When an O atom (bonded to 1 In and 2 Ga; 2.62 Å from the defect) at interstitial H (charge +1; as a hydroxyl; nearest metals Zn at 2.5 Å, In at 2.8 Å, In at 2.8 Å, Ga at 3.0 Å and In at 3.1 Å) in amorphous InGaZnO4 quenched at 270 K/ps is calculated with r²SCAN (remark: not checked against measurements; a learned potential made the glass; without the cell's charged background, about 0.2 eV higher per unit of positive charge; with the core hole its sign may differ), the O 1s XPS binding energy shift (initial-state approximation) referenced to the mean of all O sites in the defect-free film is 0.28 eV and the initial-state O 1s core-level binding energy shift relative to the same atom in the defect-free structure is 0.31 eV.